Simulation summary

Q: What does r²SCAN give for AuAgY2Ba2Te6 (space group Amm2)?
A: The lowest photon energy hν with α ≥ 10 μm⁻¹ is 2.526 eV, the 589 nm reflectivity is 30.58 %, the refractive index at a wavelength of 589 nm is 3.457, the k (589 nm) is 0.234, the refractive index at a wavelength of 193 nm is 1.622 and the k (193 nm) is 1.829.

Task: estimate the r²SCAN result for the (100) surface of InGaAl3P5 (space group Imm2) (3.9 Å film).
Answer: electron affinity χ 3.64 eV

Task: estimate the r²SCAN result for NbPd3Au5 (space group Imm2).
Answer: mean nearest-neighbour (NN) distance of gold for a coordination number of 12 2.877 Å

Q: What does HISS give for the (0001) face of Pt3Te8 (space group R-3) (7.2 Å film) (remark: doubtful)?
A: The electron work function is 5.04 eV.

Q: What does r²SCAN give for the (010) face of Al3ZnSr2 (space group Cm) (9.4 Å film)?
A: The E_surf is 0.93 J/m².

Q: What does HSE06 give for the (110) face of Ni4Co (space group I4/m) (7.8 Å film)?
A: The electron work function is 4.13 eV.

Task: estimate the PET-OMat-S (machine-learned potential) result for TiHfSi4 (space group Pmma).
Answer: lowest zone-center optical phonon frequency (negative if imaginary) 84.15 cm⁻¹

Q: What does rev-vdW-DF2 give for Nb_{Hf} (13-fold site) in ZnRhHf4 (space group P4/mmm) (1 in 16)?
A: The DOS within ~0.4 eV of EF is 0.639 states/eV per atom.